Simulation summary

PW91 run on IrCoNi2Si8 (P4mm) finished: average DOS within approximately ±0.4 eV of the Fermi level = 0.232 states/eV per atom